DFT results

CoPt5Ni4 (space group P4/mmm); DFT-LDA; DOS within ~0.4 eV of EF: 1.552 states/eV per atom; electron spin polarization in an energy window around EF: -25.01 %; largest local magnetic moment (spin contribution): 1.783 μ_B
orthorhombic V-Ir compound V3Ir2 (space group Fmmm); vdW-DF; calculated band gap Eg: 0.0 eV